Computed values

* amorphous SiO2 with 4.1 OH per nm², carrying the product of O-H* + Ru(EtCp)(dmpd) → O-Ru(EtCp)* + Hdmpd, reaction Ru(EtCp)* + H2 → RuH(EtCp)* + H* (with that H on an atom that held the fragment), 1.45 nm² slab cell, gas phase at 10 Pa: transition-state theory on HSE06-D3(BJ)//r2SCAN+rVV10 (remark: not checked against measurements; one patch of a glass that a learned potential made; the precursor's own reaction is doubtful; the reference surface isn't in its lowest form; the reference surface relaxed to a lower form; the slab has a lower form) log10 of the rate constant from the adsorbed state in s⁻¹ at 250 °C 5.2